* non-crystalline HfO2 carrying OH at 6.7 nm⁻², recoil ejection of Hf from the surface, kick along the outward normal to the Hf atom, which has 7 Hf-O bonds to the surface and lies 4.27 Å below the highest atom, 1.19 nm² cell at 0 K, one trajectory after a recoil of 27.55 eV, the departing fragment being the kicked atoms with any ligands that hung on them, less any that have broken away: r2SCAN molecular dynamics (remark: a learned potential made the glass) F_restore on the departing fragment, t = 79.3 fs 9.28 eV/Å, F_restore on the departing fragment, t = 97.3 fs 6.94 eV/Å, F_restore on the departing fragment, t = 119.8 fs 1.14 eV/Å, F_restore on the departing fragment, t = 145.3 fs 0.20 eV/Å, F_restore on the departing fragment, t = 172.3 fs -1.83 eV/Å, F_restore on the departing fragment, t = 196.3 fs 0.38 eV/Å